DFT results

- tricarbonyl(1,3-cyclohexadiene)ruthenium adsorbed on dried amorphous SiO2, with strained, exposed Si and 1.4 free OH per nm², intact molecule, surface coverage 0.69 nm^-2: r2SCAN+rVV10 (remark: one small patch, and a learned potential made the glass; the surface is metastable, as it has a lower form) smallest H-acceptor separation among surface-donated O-H···O hydrogen bonds 2.13 angstrom, largest change in ruthenium-carbon bond length on adsorption 0.013 angstrom